Task: estimate the r2SCAN+D3(BJ)+SOC result for the (001) surface of VPd (P4/nmm) (5.9 Å film) (remark: doubtful).
Answer: electronic DOS in a window of about ±0.2 eV centered on the Fermi energy 1.332 states/eV per atom